First-principles data

compound	symmetry	system	method	remark	result
LaAl2Ge2	P-3m1	-	r²SCAN	-	density of states within about 0.4 eV of the Fermi level 0.354 states/eV per atom
AlB2-type scandium diboride	-	Ga_B, 1/16 substitution	SOGGA11	-	density of states within about 0.4 eV of the Fermi level 0.321 states/eV per atom
In2Ga2PSb3	R-3m	neutral In vacancy, 32-atom cell	DFT-LDA	-	density of states within about 0.4 eV of the Fermi level 0.521 states/eV per atom
Ti2AlC MAX phase	P63/mmc	Au substituting for Al, 1 in 8	optB88-vdW	-	density of states within about 0.4 eV of the Fermi level 0.502 states/eV per atom
VHfTaC₃	P3m1	neutral Vac_Hf, periodic cell with 24 atoms	HSE	-	density of states within about 0.4 eV of the Fermi level 0.265 states/eV per atom
1T-niobium(IV) sulfide	-	-	BEEF-vdW	-	density of states within about 0.4 eV of the Fermi level 0.544 states/eV per atom
LaPd₂Al₄Si	P4/nmm	-	LAK	-	density of states within about 0.4 eV of the Fermi level 0.324 states/eV per atom
RhIrAl4	P4/mmm	Mn substituting for Rh, 1 in 4	GGA-PBEsol	-	density of states within about 0.4 eV of the Fermi level 0.375 states/eV per atom; spin polarisation near the Fermi level -3.07 %; net spin moment of the cell 0.647 μB; largest spin moment on one atom 0.692 μB
V₆IrGe	Pm3̄	-	HSE	-	density of states within about 0.4 eV of the Fermi level 0.655 states/eV per atom
Hf₄C₃Sb	P6₃/mmc	neutral Hᵢ, periodic cell with 48 atoms	GGA-PBEsol	doubtful	density of states within about 0.4 eV of the Fermi level 0.322 states/eV per atom
Au₂Cu₄Sn₃Bi₃	P3m1	neutral V_Cu (site 1 of 4), periodic cell with 36 atoms	GGA-PBEsol	-	density of states within about 0.4 eV of the Fermi level 0.418 states/eV per atom
Zr5TaZn4	P4/mmm	-	r2SCAN-L	-	density of states within about 0.4 eV of the Fermi level 0.776 states/eV per atom
ordered Hf₀.₅Ti₀.₅C	R3m	Mn_Ti (site 1 of 4), Mn doping level: 8.33%	GGA-PBEsol	-	density of states within about 0.4 eV of the Fermi level 0.187 states/eV per atom; spin polarisation near the Fermi level 5.90 %; net spin moment of the cell 2.46 μB; largest spin moment on one atom 2.213 μB
WRuO₄	Cmmm	neutral V_O (next to 2 Ru and 1 W), periodic cell with 24 atoms	GGA-PBEsol	-	density of states within about 0.4 eV of the Fermi level 0.482 states/eV per atom
BaPd2Bi3	R-3m	neutral N interstitial, 24-atom cell	TM	-	density of states within about 0.4 eV of the Fermi level 0.460 states/eV per atom
CaLa₄Ag₅	P4/mmm	-	GGA-PBEsol	-	density of states within about 0.4 eV of the Fermi level 0.962 states/eV per atom
Ti₃VC₂P₂	P3m1	neutral P_C (next to 3 Ti and 3 V), periodic cell with 32 atoms	r²SCAN	-	density of states within about 0.4 eV of the Fermi level 0.386 states/eV per atom
MoAl₄	Cm	Ge_Al (site 1 of 7), 1/24 substitution	OFR2	-	density of states within about 0.4 eV of the Fermi level 0.303 states/eV per atom
Ti₂Ir₉Ni	P4/mmm	neutral Nᵢ, periodic cell with 48 atoms	r²SCAN	-	density of states within about 0.4 eV of the Fermi level 0.862 states/eV per atom
AuCu₃	P6₃/mmc	Li_Cu, 1/18 substitution	HSE	-	density of states within about 0.4 eV of the Fermi level 0.250 states/eV per atom
AgSn₂Bi	P2₁/m	Sb_Sn, 1/12 substitution	GGA-PBEsol	-	density of states within about 0.4 eV of the Fermi level 0.455 states/eV per atom
ordered Sn₀.₅Si₀.₃Ge₀.₂	Cm	-	HSEsol	-	density of states within about 0.4 eV of the Fermi level 0.037 states/eV per atom
LaNiRhSn₂	P4/nmm	neutral Rh_Ni, periodic cell with 30 atoms	GGA-PBEsol	-	density of states within about 0.4 eV of the Fermi level 0.563 states/eV per atom
Mo₄Cr	I4/m	-	GGA-PBEsol	-	density of states within about 0.4 eV of the Fermi level 0.733 states/eV per atom
La₂Ag₂SiSn	P3m1	neutral Nᵢ, periodic cell with 24 atoms	DFT-LDA	-	density of states within about 0.4 eV of the Fermi level 0.352 states/eV per atom
HfTi₃C₂N₂	P4/mmm	-	GGA-PBEsol	-	density of states within about 0.4 eV of the Fermi level 0.308 states/eV per atom
Ta2W2S7Te	P1	neutral Ta vacancy (4-fold site), 24-atom cell	r²SCAN	-	density of states within about 0.4 eV of the Fermi level 0.354 states/eV per atom
La₄RuCu₃	Pmm2	-	HSE	-	density of states within about 0.4 eV of the Fermi level 0.643 states/eV per atom
Ti₆AlAs₂	P31m	-	GGA-PBEsol	-	density of states within about 0.4 eV of the Fermi level 0.621 states/eV per atom
La₂Ir₃PdAl₄	P4̄m2	Pt_Pd, 1/4 substitution	GGA-PBEsol	-	density of states within about 0.4 eV of the Fermi level 0.630 states/eV per atom
Ti₁₃Mo₁₃SiC₂₅	R3	-	HSE	-	density of states within about 0.4 eV of the Fermi level 0.063 states/eV per atom
A15 niobium-three-tin	Pm3̄n	Ag_Sn, 1/8 substitution	SCAN+rVV10	-	density of states within about 0.4 eV of the Fermi level 1.089 states/eV per atom